## Mn₃Sn (0001) surface (space group P6₃/mmc, hexagonal), 4.3 Å slab
DFT-LDA results
magnetic moment: 2.36 μB/atom

## vanadium digermanide (0001) surface (space group P6₂22, hexagonal), 10.9 Å slab
r2SCAN meta-GGA results
remark: doubtful
WF: 4.32 eV

## alpha-cesium chloride (110) surface, 5.8 Å slab
DFT-LDA results
electron affinity: 1.27 eV

## In₂Ga₄AsSb₅ (space group Pm, monoclinic), point defect Sn_In (next to 4 Sb), 1 of 4 replaced
DFT (PBE) results
near-Fermi-level density of states (DOS, window half-width ≈ 0.4 eV): 0.134 states/eV per atom

## alpha-NaFeO2-type potassium bismuth sulfide (112̄0) surface, 6.1 Å slab
DFT-LDA results
ionisation energy: 4.49 eV

## chalcopyrite copper gallium sulfide (space group I4̄2d, tetragonal), neutral point defect Hᵢ, 32-atom supercell
vdW-DF-C09 results
remark: doubtful: the moment doesn't fit the electron count, so bands are partly filled on this k-mesh
cell spin magnetic moment: 0.778 Bohr magnetons
largest single-site spin moment (m_max): 0.184 Bohr magnetons

## CZTS (space group I4̄2m, tetragonal), point defect In_Sn, 1 of 4 replaced
DFT (PBE) results
remark: doubtful: it includes the strain energy of another functional's geometry
substitution energy E_sub: -0.43 eV

## Pt3PdGe2Si2 (space group Pm)
WC results
near-Fermi-level density of states (DOS, window half-width ≈ 0.4 eV): 0.268 states/eV per atom

## zincblende zinc sulfide, point defect O_S, 1 of 16 replaced
r2SCAN meta-GGA results
substitution energy E_sub: -0.75 eV

## Pd₄GeSi₃ (space group R3, rhombohedral), point defect Sn_Ge, 1 of 4 replaced
DFT (PBE) results
substitution energy E_sub: 0.26 eV

## BaIr2P2 (space group I4/mmm)
r2SCAN meta-GGA results
near-Fermi-level density of states (DOS, window half-width ≈ 0.4 eV): 0.434 states/eV per atom

## In₃GaN₄ (space group P3m1, trigonal)
DFT (PBEsol) results
cell parameter a: 3.442 angstrom
c lattice constant: 11.22 angstrom
crystal density: 6.780 g/cm^3
mean nearest-neighbour distance: 2.070 angstrom
average nearest-neighbor distance around Ga (CN = 4): 2.031 angstrom